Relaxed structures from a DFT study of the reaction N-H* + SiH3Me → N-SiH2Me* + H2 (first ligand exchange) on β-Si3N4(0001) with 6.0 NH2 and 6.0 NH per nm²

They can include metastable forms, forms that only their symmetry keeps from distorting, and reference structures, such as a clean host or a free molecule. Many lattices were held, and may come from another functional. Learned potentials proposed many of the starting structures, and made any amorphous part.

A slab (1 C, 51 H, 69 N and 46 Si atoms), relaxed in r2SCAN+rVV10 with the first 60 atoms held:
167
Lattice="13.1581 0 0 -6.5791 11.3953 0 0 0 27.5" pbc="T T F"
H 10.907 0.976 6
H 6.859 1.361 6
H 1.971 1.461 6
H 4.328 4.775 6
H 0.28 5.159 6
H 8.55 5.26 6
H -2.251 8.573 6
H 6.859 8.958 6
H 1.971 9.058 6
H 4.546 1.866 6.36
H -0.657 2.727 6.36
H 9.269 3.005 6.359
H -2.033 5.664 6.36
H 5.922 6.525 6.36
H 2.689 6.803 6.359
H 4.546 9.463 6.36
H -0.657 10.323 6.36
H -3.89 10.602 6.359
N 8.772 0 7.197
Si 10.487 0.212 7.197
Si 7.731 1.379 7.197
Si 1.52 2.207 7.197
N -0.203 2.392 7.197
N 4.609 2.426 7.197
N 8.752 2.779 7.197
N 2.193 3.798 7.197
Si 3.908 4.011 7.197
Si 1.152 5.177 7.197
Si 8.099 6.006 7.197
N -1.97 6.225 7.197
N 6.376 6.191 7.197
N 2.173 6.577 7.197
N -4.386 7.597 7.197
Si -2.672 7.809 7.197
Si 7.731 8.975 7.197
Si 1.52 9.804 7.197
N -0.203 9.989 7.197
N 4.609 10.023 7.197
N -4.406 10.375 7.197
N 4.386 0 8.649
N 10.985 1.02 8.649
N 1.97 1.372 8.649
N 6.783 1.406 8.649
Si 5.059 1.591 8.649
Si -1.152 2.42 8.649
Si 9.251 3.586 8.649
N -2.193 3.799 8.649
N 4.406 4.818 8.649
N 0.203 5.205 8.649
N 8.549 5.171 8.649
Si -1.52 5.389 8.649
Si 5.427 6.218 8.649
Si 2.672 7.384 8.649
N 4.386 7.597 8.649
N -2.173 8.617 8.649
N 1.97 8.969 8.649
N 6.782 9.003 8.649
Si 5.059 9.188 8.649
Si -1.152 10.017 8.649
Si -3.908 11.183 8.649
N 8.772 0 10.131
Si 10.494 0.201 10.102
Si 7.739 1.39 10.101
Si 1.506 2.208 10.102
N -0.219 2.391 10.094
N 4.618 2.413 10.094
N 8.76 2.792 10.093
N 2.193 3.798 10.13
Si 3.914 3.998 10.101
Si 1.159 5.189 10.102
Si 8.085 6.007 10.101
N -1.962 6.211 10.094
N 6.36 6.19 10.093
N 2.181 6.59 10.093
N -4.385 7.597 10.13
Si -2.664 7.797 10.101
Si 7.738 8.987 10.102
Si 1.506 9.804 10.101
N -0.219 9.989 10.094
N 4.617 10.01 10.094
N -4.398 10.389 10.094
N 4.388 -0.001 11.647
N 10.991 1.002 11.556
N 1.953 1.376 11.555
N 6.795 1.419 11.554
Si 5.076 1.587 11.556
Si -1.162 2.407 11.557
Si 9.247 3.601 11.555
N -2.192 3.798 11.646
N 4.411 4.802 11.554
N 0.215 5.219 11.556
N 8.531 5.173 11.554
Si -1.504 5.385 11.556
Si 5.416 6.207 11.555
Si 2.668 7.399 11.554
N 4.386 7.597 11.646
N -2.165 8.598 11.555
N 1.952 8.971 11.553
N 6.794 9.016 11.555
Si 5.075 9.185 11.555
Si -1.161 10.005 11.557
Si -3.911 11.198 11.556
N -0.156 2.417 12.939
N 4.563 2.453 12.936
N 8.754 2.724 12.936
N -2.019 6.249 12.938
N 6.421 6.219 12.936
N 2.178 6.52 12.936
N -0.155 10.015 12.941
N 4.565 10.05 12.938
N -4.405 10.32 12.936
Si 10.478 0.227 13.019
Si 7.724 1.363 13.017
Si 1.539 2.207 13.019
Si 3.898 4.025 13.017
Si 1.145 5.16 13.017
Si 8.115 6.005 13.016
Si -2.685 7.822 13.015
Si 7.723 8.959 13.017
Si 1.542 9.805 13.016
N 8.773 0 13.178
N 2.194 3.798 13.18
N 8.77 7.595 13.177
H 4.142 1.82 13.619
H 9.512 2.676 13.618
H -0.496 3.092 13.625
H -2.449 5.616 13.615
H 2.943 6.462 13.61
H 6.087 6.904 13.617
H 4.138 9.415 13.615
H -3.648 10.271 13.619
H -0.483 10.716 13.61
N 10.91 1.129 14.428
N 6.722 1.289 14.421
N 2.109 1.375 14.424
N 4.338 4.932 14.421
N 0.142 5.096 14.423
N 8.68 5.171 14.42
N -2.247 8.734 14.415
N 6.722 8.887 14.425
N 2.118 8.971 14.413
H 8.373 4.216 14.55
H 5.318 5.146 14.548
H -0.543 5.832 14.537
H 1.839 8.007 14.538
H -1.273 8.982 14.519
H 1.8 0.422 14.561
H 11.89 1.329 14.577
H 6.051 2.031 14.567
H 6.049 9.631 14.554
H 10.461 0.815 15.279
H 7.203 1.04 15.275
H 2.051 1.911 15.28
H 3.914 4.611 15.281
H 0.633 4.905 15.287
H 8.616 5.701 15.279
H -2.653 8.416 15.285
H 7.221 8.686 15.282
H 2.081 9.496 15.276
H 0.052 7.934 16.264
H -1.194 10.651 16.753
H 1.202 10.741 16.912
C 0.065 8.24 17.313
Si -0.02 10.099 17.472
H -0.788 7.773 17.813
H 0.978 7.848 17.77
H -0.108 10.496 18.9

A slab (1 C, 51 H, 69 N and 46 Si atoms), relaxed in r2SCAN+rVV10 with the first 60 atoms held:
167
Lattice="13.1581 0 0 -6.5791 11.3953 0 0 0 27.5" pbc="T T F"
H 10.907 0.976 6
H 6.859 1.361 6
H 1.971 1.461 6
H 4.328 4.775 6
H 0.28 5.159 6
H 8.55 5.26 6
H -2.251 8.573 6
H 6.859 8.958 6
H 1.971 9.058 6
H 4.546 1.866 6.36
H -0.657 2.727 6.36
H 9.269 3.005 6.359
H -2.033 5.664 6.36
H 5.922 6.525 6.36
H 2.689 6.803 6.359
H 4.546 9.463 6.36
H -0.657 10.323 6.36
H -3.89 10.602 6.359
N 8.772 0 7.197
Si 10.487 0.212 7.197
Si 7.731 1.379 7.197
Si 1.52 2.207 7.197
N -0.203 2.392 7.197
N 4.609 2.426 7.197
N 8.752 2.779 7.197
N 2.193 3.798 7.197
Si 3.908 4.011 7.197
Si 1.152 5.177 7.197
Si 8.099 6.006 7.197
N -1.97 6.225 7.197
N 6.376 6.191 7.197
N 2.173 6.577 7.197
N -4.386 7.597 7.197
Si -2.672 7.809 7.197
Si 7.731 8.975 7.197
Si 1.52 9.804 7.197
N -0.203 9.989 7.197
N 4.609 10.023 7.197
N -4.406 10.375 7.197
N 4.386 0 8.649
N 10.985 1.02 8.649
N 1.97 1.372 8.649
N 6.783 1.406 8.649
Si 5.059 1.591 8.649
Si -1.152 2.42 8.649
Si 9.251 3.586 8.649
N -2.193 3.799 8.649
N 4.406 4.818 8.649
N 0.203 5.205 8.649
N 8.549 5.171 8.649
Si -1.52 5.389 8.649
Si 5.427 6.218 8.649
Si 2.672 7.384 8.649
N 4.386 7.597 8.649
N -2.173 8.617 8.649
N 1.97 8.969 8.649
N 6.782 9.003 8.649
Si 5.059 9.188 8.649
Si -1.152 10.017 8.649
Si -3.908 11.183 8.649
Si 10.493 0.201 10.102
Si 7.738 1.39 10.103
Si 1.505 2.208 10.102
N -0.219 2.392 10.094
N 4.617 2.414 10.094
N 8.761 2.792 10.094
N 2.193 3.798 10.131
Si 3.914 3.998 10.101
Si 1.159 5.188 10.101
Si 8.087 6.007 10.101
N -1.961 6.212 10.094
N 6.361 6.19 10.093
N 2.183 6.589 10.093
N -4.386 7.598 10.131
Si -2.664 7.798 10.102
Si 7.738 8.988 10.101
Si 1.505 9.804 10.1
N -0.219 9.989 10.093
N 4.617 10.01 10.095
N -4.4 10.39 10.094
N 2.193 11.394 10.132
N 4.384 0.003 11.642
N 10.991 1.001 11.557
N 1.95 1.376 11.555
N 6.795 1.423 11.555
Si 5.077 1.587 11.555
Si -1.163 2.408 11.556
Si 9.247 3.602 11.556
N -2.192 3.799 11.646
N 4.413 4.801 11.555
N 0.217 5.223 11.556
N 8.533 5.175 11.555
Si -1.505 5.386 11.556
Si 5.42 6.205 11.555
Si 2.672 7.398 11.551
N 4.389 7.596 11.647
N -2.167 8.601 11.555
N 1.949 8.968 11.554
N 6.795 9.018 11.556
Si 5.075 9.184 11.555
Si -1.166 10.009 11.553
Si -3.913 11.199 11.555
N -0.156 2.422 12.936
N 4.566 2.451 12.938
N 8.753 2.727 12.938
N 6.424 6.219 12.937
N -2.015 6.253 12.937
N 2.195 6.511 12.938
N -0.16 10.029 12.93
N 4.555 10.049 12.936
N -4.404 10.323 12.938
Si 10.475 0.23 13.022
Si 7.721 1.367 13.022
Si 1.537 2.207 13.019
Si 3.9 4.02 13.016
Si 1.146 5.157 13.017
Si 8.12 6.007 13.019
Si -2.679 7.826 13.02
Si 7.726 8.96 13.017
Si 1.532 9.814 13.009
N 8.769 0.002 13.179
N 2.195 3.797 13.18
N -4.384 7.598 13.181
H 4.15 1.817 13.622
H 9.508 2.68 13.623
H -0.5 3.096 13.622
H -2.432 5.62 13.622
H 2.985 6.404 13.58
H 6.087 6.901 13.618
H 4.165 9.415 13.632
H -3.644 10.274 13.618
H -0.499 10.708 13.614
H 1.868 7.934 14.268
N 10.915 1.132 14.426
N 6.726 1.29 14.428
N 2.103 1.378 14.424
N 4.337 4.934 14.419
N 0.148 5.099 14.424
N 8.682 5.176 14.424
N -2.237 8.73 14.423
N 2.011 8.937 14.415
N 6.719 8.896 14.424
H 5.318 5.141 14.549
H 1.794 0.426 14.563
H 11.897 1.335 14.557
H 6.06 2.031 14.59
H 8.374 4.223 14.562
H -0.517 5.848 14.562
H -1.26 8.959 14.552
H 6.073 9.664 14.554
H 10.488 0.793 15.279
H 7.195 1.007 15.278
H 2.053 1.916 15.28
H 3.906 4.617 15.278
H 0.636 4.868 15.279
H 8.631 5.712 15.28
H -2.662 8.421 15.287
H 7.224 8.7 15.279
Si 1.872 9.454 16.042
H 2.778 10.608 16.304
H 0.501 9.947 16.389
H 1.608 7.2 17.005
H 3.313 7.67 16.962
H 5.416 9.485 17.029
C 2.301 8.032 17.168
H 5.635 10.023 17.496
H 2.244 8.316 18.222

A slab (1 C, 51 H, 69 N and 46 Si atoms), relaxed in r2SCAN+rVV10 with the first 60 atoms held:
167
Lattice="13.1581 0 0 -6.5791 11.3953 0 0 0 27.5" pbc="T T F"
H 10.907 0.976 6
H 6.859 1.361 6
H 1.971 1.461 6
H 4.328 4.775 6
H 0.28 5.159 6
H 8.55 5.26 6
H -2.251 8.573 6
H 6.859 8.958 6
H 1.971 9.058 6
H 4.546 1.866 6.36
H -0.657 2.727 6.36
H 9.269 3.005 6.359
H -2.033 5.664 6.36
H 5.922 6.525 6.36
H 2.689 6.803 6.359
H 4.546 9.463 6.36
H -0.657 10.323 6.36
H -3.89 10.602 6.359
N 8.772 0 7.197
Si 10.487 0.212 7.197
Si 7.731 1.379 7.197
Si 1.52 2.207 7.197
N -0.203 2.392 7.197
N 4.609 2.426 7.197
N 8.752 2.779 7.197
N 2.193 3.798 7.197
Si 3.908 4.011 7.197
Si 1.152 5.177 7.197
Si 8.099 6.006 7.197
N -1.97 6.225 7.197
N 6.376 6.191 7.197
N 2.173 6.577 7.197
N -4.386 7.597 7.197
Si -2.672 7.809 7.197
Si 7.731 8.975 7.197
Si 1.52 9.804 7.197
N -0.203 9.989 7.197
N 4.609 10.023 7.197
N -4.406 10.375 7.197
N 4.386 0 8.649
N 10.985 1.02 8.649
N 1.97 1.372 8.649
N 6.783 1.406 8.649
Si 5.059 1.591 8.649
Si -1.152 2.42 8.649
Si 9.251 3.586 8.649
N -2.193 3.799 8.649
N 4.406 4.818 8.649
N 0.203 5.205 8.649
N 8.549 5.171 8.649
Si -1.52 5.389 8.649
Si 5.427 6.218 8.649
Si 2.672 7.384 8.649
N 4.386 7.597 8.649
N -2.173 8.617 8.649
N 1.97 8.969 8.649
N 6.782 9.003 8.649
Si 5.059 9.188 8.649
Si -1.152 10.017 8.649
Si -3.908 11.183 8.649
N 8.773 -0.001 10.133
Si 10.494 0.2 10.102
Si 7.739 1.39 10.101
Si 1.505 2.207 10.101
N -0.219 2.391 10.094
N 4.618 2.413 10.094
N 8.76 2.792 10.094
N 2.193 3.798 10.131
Si 3.914 3.998 10.1
Si 1.159 5.189 10.101
Si 8.085 6.007 10.101
N -1.962 6.212 10.093
N 6.36 6.191 10.094
N 2.181 6.59 10.094
N -4.386 7.597 10.133
Si -2.665 7.797 10.101
Si 7.738 8.988 10.101
Si 1.506 9.804 10.101
N -0.218 9.988 10.094
N 4.618 10.009 10.095
N -4.398 10.389 10.094
N 4.387 0 11.645
N 10.991 1.002 11.555
N 1.952 1.376 11.555
N 6.795 1.419 11.555
Si 5.076 1.586 11.555
Si -1.163 2.408 11.556
Si 9.246 3.601 11.556
N -2.194 3.798 11.646
N 4.412 4.801 11.553
N 0.214 5.218 11.554
N 8.53 5.174 11.555
Si -1.505 5.385 11.554
Si 5.416 6.206 11.556
Si 2.667 7.398 11.557
N -2.166 8.599 11.555
N 1.953 8.972 11.556
N 6.795 9.018 11.555
Si 5.075 9.184 11.556
Si -1.162 10.005 11.555
Si -3.91 11.199 11.554
N 4.386 7.596 11.65
N -0.158 2.421 12.937
N 4.56 2.45 12.936
N 8.754 2.724 12.937
N -2.02 6.249 12.935
N 6.422 6.219 12.937
N 2.173 6.522 12.938
N -0.157 10.018 12.938
N 4.56 10.049 12.937
N -4.401 10.322 12.936
Si 10.476 0.228 13.019
Si 7.723 1.363 13.018
Si 1.537 2.209 13.017
Si 3.896 4.023 13.014
Si 1.142 5.159 13.017
Si 8.117 6.008 13.018
Si -2.682 7.823 13.017
Si 7.727 8.962 13.015
Si 1.538 9.807 13.017
N 8.772 0 13.183
N 2.192 3.799 13.179
N -4.386 7.597 13.181
H 4.135 1.817 13.615
H 9.514 2.675 13.617
H -0.491 3.108 13.616
H -2.444 5.615 13.614
H 2.932 6.471 13.62
H 6.084 6.901 13.618
H 4.138 9.417 13.618
H -3.641 10.273 13.617
H -0.493 10.703 13.616
N 10.915 1.135 14.421
N 6.719 1.291 14.422
N 2.102 1.377 14.422
N 4.342 4.927 14.417
N 0.132 5.083 14.417
N 8.679 5.176 14.424
N -2.24 8.726 14.423
N 6.722 8.898 14.419
N 2.093 8.965 14.426
H 5.326 5.123 14.545
H -0.541 5.83 14.536
H 1.756 8.016 14.536
H -1.259 8.938 14.549
H 1.795 0.422 14.551
H 11.894 1.353 14.552
H 6.043 2.032 14.55
H 8.374 4.221 14.558
H 6.064 9.655 14.551
H 10.48 0.826 15.28
H 7.208 1.079 15.282
H 2.032 1.91 15.28
H 3.904 4.614 15.273
H 0.632 4.902 15.277
H 8.63 5.71 15.281
H -2.662 8.397 15.282
H 7.208 8.674 15.278
H 1.976 9.491 15.284
H 4.595 7.849 15.798
H 2.235 6.087 16.49
H 5.274 6.521 16.74
C 4.648 7.415 16.8
Si 2.944 7.001 17.424
H 5.14 8.131 17.464
H 2.111 8.223 17.573
H 3.002 6.332 18.75

A slab (1 C, 51 H, 69 N and 46 Si atoms), relaxed in r2SCAN+rVV10 with the first 60 atoms held:
167
Lattice="13.1581 0 0 -6.5791 11.3953 0 0 0 27.5" pbc="T T F"
H 10.907 0.976 6
H 6.859 1.361 6
H 1.971 1.461 6
H 4.328 4.775 6
H 0.28 5.159 6
H 8.55 5.26 6
H -2.251 8.573 6
H 6.859 8.958 6
H 1.971 9.058 6
H 4.546 1.866 6.36
H -0.657 2.727 6.36
H 9.269 3.005 6.359
H -2.033 5.664 6.36
H 5.922 6.525 6.36
H 2.689 6.803 6.359
H 4.546 9.463 6.36
H -0.657 10.323 6.36
H -3.89 10.602 6.359
N 8.772 0 7.197
Si 10.487 0.212 7.197
Si 7.731 1.379 7.197
Si 1.52 2.207 7.197
N -0.203 2.392 7.197
N 4.609 2.426 7.197
N 8.752 2.779 7.197
N 2.193 3.798 7.197
Si 3.908 4.011 7.197
Si 1.152 5.177 7.197
Si 8.099 6.006 7.197
N -1.97 6.225 7.197
N 6.376 6.191 7.197
N 2.173 6.577 7.197
N -4.386 7.597 7.197
Si -2.672 7.809 7.197
Si 7.731 8.975 7.197
Si 1.52 9.804 7.197
N -0.203 9.989 7.197
N 4.609 10.023 7.197
N -4.406 10.375 7.197
N 4.386 0 8.649
N 10.985 1.02 8.649
N 1.97 1.372 8.649
N 6.783 1.406 8.649
Si 5.059 1.591 8.649
Si -1.152 2.42 8.649
Si 9.251 3.586 8.649
N -2.193 3.799 8.649
N 4.406 4.818 8.649
N 0.203 5.205 8.649
N 8.549 5.171 8.649
Si -1.52 5.389 8.649
Si 5.427 6.218 8.649
Si 2.672 7.384 8.649
N 4.386 7.597 8.649
N -2.173 8.617 8.649
N 1.97 8.969 8.649
N 6.782 9.003 8.649
Si 5.059 9.188 8.649
Si -1.152 10.017 8.649
Si -3.908 11.183 8.649
N 8.773 0 10.131
Si 10.493 0.2 10.101
Si 7.739 1.39 10.101
Si 1.506 2.208 10.101
N -0.219 2.391 10.094
N 4.618 2.413 10.094
N 8.76 2.792 10.094
N 2.193 3.798 10.131
Si 3.914 3.998 10.101
Si 1.159 5.188 10.101
Si 8.085 6.006 10.101
N -1.962 6.212 10.094
N 6.36 6.19 10.094
N 2.18 6.59 10.094
N -4.386 7.597 10.131
Si -2.665 7.797 10.101
Si 7.738 8.987 10.101
Si 1.506 9.804 10.101
N -0.218 9.989 10.093
N 4.618 10.01 10.094
N -4.398 10.389 10.094
N 4.387 0 11.647
N 10.992 1.002 11.555
N 1.951 1.376 11.556
N 6.796 1.42 11.555
Si 5.076 1.587 11.556
Si -1.163 2.409 11.556
Si 9.246 3.601 11.556
N -2.194 3.798 11.648
N 4.412 4.8 11.555
N 0.215 5.217 11.555
N 8.53 5.174 11.554
Si -1.505 5.385 11.555
Si 5.416 6.206 11.555
Si 2.666 7.399 11.555
N 4.385 7.596 11.646
N -2.167 8.6 11.554
N 1.952 8.972 11.555
N 6.795 9.018 11.555
Si 5.075 9.182 11.555
Si -1.162 10.006 11.555
Si -3.911 11.199 11.556
N -0.159 2.421 12.939
N 4.562 2.452 12.938
N 8.756 2.721 12.938
N 6.422 6.221 12.936
N -2.018 6.251 12.937
N 2.174 6.523 12.937
N -0.158 10.015 12.937
N 4.559 10.044 12.937
N -4.404 10.323 12.938
Si 10.476 0.223 13.014
Si 7.723 1.36 13.018
Si 1.537 2.209 13.018
Si 3.897 4.025 13.017
Si 1.144 5.161 13.017
Si 8.117 6.012 13.014
Si -2.681 7.824 13.017
Si 7.724 8.961 13.017
Si 1.537 9.804 13.018
N 2.193 3.799 13.181
N -4.385 7.599 13.179
N 2.193 11.393 13.179
H 4.138 1.818 13.618
H 9.516 2.668 13.618
H -0.494 3.105 13.619
H -2.442 5.618 13.616
H 2.934 6.474 13.617
H 6.087 6.906 13.615
H 4.129 9.411 13.613
H -3.643 10.272 13.618
H -0.494 10.7 13.616
N 10.923 1.117 14.43
N 6.721 1.282 14.421
N 2.099 1.377 14.424
N 4.338 4.929 14.423
N 0.14 5.091 14.423
N 8.679 5.172 14.415
N -2.24 8.727 14.423
N 6.72 8.886 14.421
N 2.101 8.975 14.425
H 11.911 1.317 14.534
H 8.37 4.216 14.526
H -0.531 5.838 14.549
H 6.04 9.624 14.545
H 1.792 0.422 14.552
H 6.048 2.021 14.571
H 5.318 5.143 14.55
H 1.793 8.022 14.562
H -1.26 8.938 14.552
H 10.547 0.703 15.275
H 7.201 1.019 15.271
H 2.028 1.909 15.281
H 3.91 4.608 15.281
H 0.638 4.892 15.281
H 8.601 5.689 15.281
H -2.665 8.399 15.281
H 7.215 8.688 15.281
H 2.044 9.514 15.28
H 9.627 3.052 16.194
H 7.931 3.161 16.691
H 8.685 0.22 16.778
C 8.946 2.958 17.045
Si 9.066 1.252 17.783
H 9.209 3.72 17.782
H 10.454 0.954 18.216
H 8.165 1.092 18.952

A slab (1 C, 51 H, 69 N and 46 Si atoms), relaxed in r2SCAN+rVV10 with the first 60 atoms held:
167
Lattice="13.1581 0 0 -6.5791 11.3953 0 0 0 27.5" pbc="T T F"
H 10.907 0.976 6
H 6.859 1.361 6
H 1.971 1.461 6
H 4.328 4.775 6
H 0.28 5.159 6
H 8.55 5.26 6
H -2.251 8.573 6
H 6.859 8.958 6
H 1.971 9.058 6
H 4.546 1.866 6.36
H -0.657 2.727 6.36
H 9.269 3.005 6.359
H -2.033 5.664 6.36
H 5.922 6.525 6.36
H 2.689 6.803 6.359
H 4.546 9.463 6.36
H -0.657 10.323 6.36
H -3.89 10.602 6.359
N 8.772 0 7.197
Si 10.487 0.212 7.197
Si 7.731 1.379 7.197
Si 1.52 2.207 7.197
N -0.203 2.392 7.197
N 4.609 2.426 7.197
N 8.752 2.779 7.197
N 2.193 3.798 7.197
Si 3.908 4.011 7.197
Si 1.152 5.177 7.197
Si 8.099 6.006 7.197
N -1.97 6.225 7.197
N 6.376 6.191 7.197
N 2.173 6.577 7.197
N -4.386 7.597 7.197
Si -2.672 7.809 7.197
Si 7.731 8.975 7.197
Si 1.52 9.804 7.197
N -0.203 9.989 7.197
N 4.609 10.023 7.197
N -4.406 10.375 7.197
N 4.386 0 8.649
N 10.985 1.02 8.649
N 1.97 1.372 8.649
N 6.783 1.406 8.649
Si 5.059 1.591 8.649
Si -1.152 2.42 8.649
Si 9.251 3.586 8.649
N -2.193 3.799 8.649
N 4.406 4.818 8.649
N 0.203 5.205 8.649
N 8.549 5.171 8.649
Si -1.52 5.389 8.649
Si 5.427 6.218 8.649
Si 2.672 7.384 8.649
N 4.386 7.597 8.649
N -2.173 8.617 8.649
N 1.97 8.969 8.649
N 6.782 9.003 8.649
Si 5.059 9.188 8.649
Si -1.152 10.017 8.649
Si -3.908 11.183 8.649
N 8.772 0 10.133
Si 10.494 0.2 10.101
Si 7.738 1.39 10.101
Si 1.506 2.208 10.101
N -0.219 2.391 10.094
N 4.618 2.413 10.094
N 8.759 2.792 10.094
N 2.193 3.798 10.131
Si 3.913 3.998 10.101
Si 1.159 5.189 10.101
Si 8.085 6.007 10.102
N -1.963 6.211 10.094
N 6.36 6.19 10.094
N 2.181 6.59 10.094
N -4.386 7.597 10.132
Si -2.665 7.797 10.101
Si 7.739 8.988 10.101
Si 1.506 9.804 10.101
N -0.219 9.989 10.094
N 4.618 10.01 10.094
N -4.398 10.39 10.094
N 4.387 0.001 11.645
N 10.991 1.002 11.555
N 1.952 1.376 11.555
N 6.795 1.42 11.555
Si 5.075 1.588 11.555
Si -1.162 2.409 11.556
Si 9.246 3.602 11.556
N -2.194 3.798 11.647
N 4.411 4.801 11.554
N 0.215 5.218 11.554
N 8.53 5.174 11.556
Si -1.505 5.385 11.555
Si 5.415 6.207 11.555
Si 2.667 7.399 11.556
N 4.386 7.597 11.648
N -2.167 8.6 11.555
N 1.953 8.973 11.555
N 6.795 9.019 11.555
Si 5.075 9.184 11.556
Si -1.163 10.006 11.555
Si -3.911 11.2 11.554
N -0.158 2.421 12.938
N 4.562 2.452 12.937
N 8.754 2.725 12.938
N -2.021 6.249 12.935
N 6.421 6.22 12.937
N 2.174 6.523 12.938
N -0.158 10.02 12.936
N 4.56 10.049 12.937
N -4.4 10.321 12.935
Si 10.476 0.228 13.018
Si 7.723 1.363 13.018
Si 1.537 2.209 13.018
Si 3.897 4.024 13.015
Si 1.142 5.16 13.018
Si 8.115 6.008 13.018
Si -2.682 7.823 13.017
Si 7.727 8.962 13.015
Si 1.536 9.807 13.015
N 8.772 0 13.182
N 2.193 3.799 13.18
N -4.387 7.597 13.181
H 4.133 1.819 13.615
H 9.514 2.676 13.618
H -0.491 3.108 13.617
H -2.441 5.616 13.617
H 2.932 6.472 13.621
H 6.082 6.902 13.617
H 4.137 9.417 13.618
H -3.64 10.272 13.616
H -0.494 10.705 13.615
N 10.915 1.134 14.421
N 6.721 1.289 14.423
N 2.104 1.374 14.42
N 4.342 4.929 14.419
N 0.134 5.087 14.419
N 8.672 5.176 14.427
N -2.239 8.726 14.423
N 6.721 8.898 14.417
N 2.088 8.967 14.426
H 1.796 0.419 14.548
H 5.326 5.125 14.549
H -0.538 5.834 14.536
H 1.751 8.017 14.533
H -1.258 8.936 14.548
H 6.06 9.652 14.549
H 11.894 1.35 14.553
H 6.043 2.028 14.554
H 8.367 4.22 14.555
H 10.484 0.817 15.279
H 7.212 1.076 15.282
H 2.038 1.904 15.28
H 3.905 4.615 15.276
H 0.638 4.912 15.279
H 8.604 5.708 15.285
H -2.661 8.397 15.282
H 7.203 8.67 15.277
H 1.959 9.493 15.282
H 4.507 7.98 15.781
H 2.202 6.161 16.467
H 5.23 6.671 16.715
C 4.578 7.547 16.781
Si 2.891 7.08 17.41
H 5.055 8.276 17.443
H 2.023 8.275 17.584
H 2.976 6.394 18.725

A slab (1 C, 51 H, 69 N and 46 Si atoms), relaxed in r2SCAN+rVV10 with the first 60 atoms held:
167
Lattice="13.1581 0 0 -6.5791 11.3953 0 0 0 27.5" pbc="T T F"
H 10.907 0.976 6
H 6.859 1.361 6
H 1.971 1.461 6
H 4.328 4.775 6
H 0.28 5.159 6
H 8.55 5.26 6
H -2.251 8.573 6
H 6.859 8.958 6
H 1.971 9.058 6
H 4.546 1.866 6.36
H -0.657 2.727 6.36
H 9.268 3.005 6.359
H -2.033 5.664 6.36
H 5.922 6.525 6.36
H 2.69 6.803 6.359
H 4.546 9.463 6.36
H -0.657 10.323 6.36
H -3.89 10.602 6.359
N 8.772 0 7.197
Si 10.487 0.212 7.197
Si 7.731 1.378 7.197
Si 1.52 2.207 7.197
N -0.203 2.392 7.197
N 4.609 2.426 7.197
N 8.752 2.779 7.197
N 2.193 3.798 7.197
Si 3.908 4.011 7.197
Si 1.152 5.177 7.197
Si 8.099 6.006 7.197
N -1.97 6.225 7.197
N 6.376 6.19 7.197
N 2.173 6.577 7.197
N -4.386 7.597 7.197
Si -2.672 7.809 7.197
Si 7.731 8.975 7.197
Si 1.52 9.804 7.197
N -0.203 9.989 7.197
N 4.609 10.023 7.197
N -4.406 10.375 7.197
N 4.386 0 8.649
N 10.985 1.02 8.649
N 1.97 1.372 8.649
N 6.782 1.406 8.649
Si 5.059 1.591 8.649
Si -1.152 2.42 8.649
Si 9.251 3.586 8.649
N -2.193 3.798 8.649
N 4.406 4.818 8.649
N 0.203 5.205 8.649
N 8.549 5.171 8.649
Si -1.52 5.39 8.649
Si 5.427 6.218 8.649
Si 2.672 7.384 8.649
N 4.386 7.597 8.649
N -2.173 8.617 8.649
N 1.97 8.969 8.649
N 6.782 9.003 8.649
Si 5.059 9.188 8.649
Si -1.152 10.017 8.649
Si -3.908 11.183 8.649
N 8.772 0 10.132
Si 10.494 0.2 10.102
Si 7.739 1.39 10.101
Si 1.505 2.207 10.102
N -0.219 2.391 10.095
N 4.616 2.413 10.094
N 8.76 2.792 10.094
N 2.192 3.798 10.131
Si 3.913 3.998 10.101
Si 1.159 5.189 10.102
Si 8.085 6.007 10.101
N -1.962 6.212 10.094
N 6.36 6.19 10.094
N 2.181 6.59 10.094
N -4.386 7.597 10.133
Si -2.665 7.797 10.101
Si 7.738 8.988 10.102
Si 1.506 9.805 10.102
N -0.219 9.989 10.094
N 4.618 10.01 10.095
N -4.399 10.39 10.095
N 10.991 1.002 11.556
N 1.951 1.376 11.556
N 6.794 1.421 11.554
Si 5.075 1.588 11.556
Si -1.163 2.408 11.556
Si 9.247 3.602 11.555
N -2.192 3.798 11.646
N 4.411 4.801 11.555
N 0.215 5.218 11.556
N 8.531 5.174 11.555
Si -1.504 5.385 11.555
Si 5.415 6.207 11.556
Si 2.667 7.4 11.556
N 4.386 7.597 11.647
N -2.168 8.6 11.554
N 1.952 8.973 11.556
N 6.794 9.018 11.556
Si 5.074 9.184 11.556
Si -1.163 10.005 11.555
Si -3.912 11.198 11.557
N 4.386 0 11.65
N -0.158 2.421 12.939
N 4.559 2.453 12.936
N 8.756 2.725 12.936
N -2.019 6.249 12.936
N 6.421 6.218 12.937
N 2.174 6.524 12.937
N -0.157 10.017 12.938
N 4.56 10.048 12.938
N -4.404 10.32 12.939
Si 10.476 0.226 13.019
Si 7.725 1.365 13.015
Si 1.536 2.21 13.018
Si 3.896 4.026 13.017
Si 1.144 5.163 13.018
Si 8.115 6.006 13.017
Si -2.684 7.821 13.013
Si 7.722 8.959 13.018
Si 1.538 9.806 13.019
N 8.771 0.001 13.18
N 2.192 3.799 13.182
N 8.77 7.596 13.18
H 4.133 1.82 13.615
H 9.516 2.675 13.616
H -0.496 3.104 13.619
H -2.441 5.615 13.616
H 2.931 6.481 13.621
H 6.083 6.899 13.618
H 4.14 9.415 13.62
H -3.643 10.267 13.618
H -0.491 10.706 13.614
N 10.913 1.13 14.425
N 6.719 1.302 14.418
N 2.103 1.375 14.422
N 4.339 4.926 14.424
N 0.142 5.094 14.424
N 8.678 5.175 14.424
N -2.237 8.723 14.42
N 6.72 8.887 14.424
N 2.097 8.976 14.428
H 6.054 2.054 14.541
H -1.248 8.905 14.54
H 1.792 0.421 14.551
H 11.894 1.339 14.56
H 8.371 4.22 14.556
H 5.32 5.134 14.557
H -0.528 5.841 14.553
H 1.779 8.025 14.561
H 6.049 9.631 14.557
H 10.479 0.809 15.281
H 7.211 1.091 15.277
H 2.04 1.906 15.281
H 3.905 4.61 15.281
H 0.638 4.891 15.282
H 8.614 5.708 15.281
H -2.645 8.372 15.278
H 7.214 8.674 15.281
H 2.017 9.513 15.282
H -2.02 11.372 15.729
C -1.978 11.357 16.82
H -0.495 9.007 16.907
H 0.777 11.035 16.989
H 4.639 0.996 17.174
H -2.905 10.908 17.19
Si -0.498 10.4 17.423
H -0.47 10.335 18.907
